Ru<sub>2</sub>Al<sub>2</sub>WTi (Imm2)
functional: RPBE
remark: doubtful: it includes the strain energy of another functional's geometry
formation energy per atom: -0.23 eV/atom

BiSbSeTe<sub>2</sub>, nanosheet
functional: r²SCAN
remark: doubtful: it includes the strain energy of another functional's geometry
formation energy per atom: -0.24 eV/atom